interstitial O in a-InGaZnO4 at a reduced density of 4.75 g/cm³ (charge -2, as an oxide ion, with O bonded to Zn at 2.04 Å, In at 2.13 Å, In at 2.22 Å, In at 2.23 Å) was studied in r²SCAN (remark: a learned potential made the glass), where its highest local vibrational mode frequency of the defect (harmonic, frozen host) equals 471 cm-1 and its Bader charge on that O atom equals -1.30 e.